Simulation summary

compound & case & theory & remark & ground-state intrinsic atomic orbital charge q$_{IAO}$ of C [e] \\
\hline
model 4 of the polar SiO$_{2}$/4H-SiC interfaces & C atom (bonded to 1 O at 1.40 Å and 3 C at 1.63 to 1.67 Å; bonded to the added O; 0.9 Å into the 4H-SiC from the interface at the Si face (0001) of 4H-SiC) at a C dangling bond (backed by three C, a C on a Si site of the top layer) with added OH (charge 0; 0.2 Å into the amorphous SiO2 from the interface at the Si face (0001) of 4H-SiC) in a stack & DFT-HSE06 & one small model of the interface & 0.29 \\